CoCp2 adsorbed on bare NiAl(110), coverage 1.08 × 10¹⁴ cm⁻², molecular state by r2SCAN+rVV10 -> minimum nonbonded H(ads)···Ni(surf) distance 2.84 Å, largest-magnitude change in Co-C bond length on adsorption (signed) -0.076 Å, largest adsorption-induced change in C-C bond length 0.020 Å
RuCp2 adsorbed on bare NiSi(010), in the setting Pnma, whose b is the shortest axis, coverage 0.89 × 10¹⁴ cm⁻², molecular state by r2SCAN+rVV10 (remark: the thin slab distorts; the surface is metastable, as it has a lower form; at best metastable, as a reacted form is lower in r2SCAN+rVV10) -> minimum nonbonded H(ads)···Ni(surf) distance 2.34 Å, largest-magnitude change in Ru-C bond length on adsorption (signed) 0.021 Å